Simulation summary

A neutral Ru-on-Pt antisite (Ru_Pt) in RuPt (space group P4/nmm) (Ru-rich environment, 36 atoms per supercell) was studied in BEEF-vdW (remark: doubtful: it includes the strain energy of another functional's geometry), where its formation enthalpy equals 0.22 eV.

The (010) face of Zr2Co2Al (space group Immm) (film thickness 7.8 Å) was studied in HSE, where its calculated band gap equals 0.00 eV.

Within HSE, a neutral N-on-Si antisite (N_Si) in Ti5Si3N (space group P63/mcm) (36-atom host supercell) is found to have a density of states N(E) averaged over approximately E_F ± 0.4 eV of 0.350 states/eV per atom.

Within HSE, a neutral Fe vacancy defect (Vac_Fe) (site 1 of 3) in Sr4RuFe3O12 (space group P4/mmm) (40-atom cell, chemical potentials of the pure elements) (remark: doubtful: it includes the strain energy of another functional's geometry) is found to have a formation enthalpy of 7.26 eV.

Within GGA-PBEsol, VMoPt4Si6 (space group Pm) is found to have a density of states N(E) averaged over approximately E_F ± 0.4 eV of 0.234 states/eV per atom.

A neutral H interstitial (H_i) in YPd7 (space group Fm-3m) (32-atom host supercell) was studied in r²SCAN (remark: doubtful), where its density of states N(E) averaged over approximately E_F ± 0.4 eV equals 0.969 states/eV per atom.

YFeI (space group C2/m) was studied in PBEsol+DMFT, where its highest long-lived on-site d-electron moment in the paramagnetic (PM) phase equals 0.728 μB, its largest instantaneous d-shell magnetic moment equals 1.907 μB and its quasiparticle mass enhancement factor m*/m_b equals 1.950.

Within GGA-PBEsol, the (010) face of Ca2GaGeAs (space group P21/m) (film thickness 4.1 Å) is found to have an EA of 2.60 eV.

Within GGA-PBEsol, the (10-10) surface of ZnSnF6 (space group R-3) (7.6 Å film) is found to have a surface energy σ of 0.65 J/m2.

Within rev-vdW-DF2, Ca substituting for Ta (Ca_Ta) (site 2 of 2) in 6R-TaS2 (1 out of 8) (remark: doubtful: it includes the strain energy of another functional's geometry) is found to have a substitution energy E_sub of 1.25 eV.

SrS2 (space group C2/c) was studied in MACE-MPA-0 (machine-learned potential), where its ΔE_f equals -1.39 eV/atom.

Within GGA-PBEsol, Mn3FeCoGe3 (space group P6322) is found to have a net magnetization of 1.32 μ_B/atom.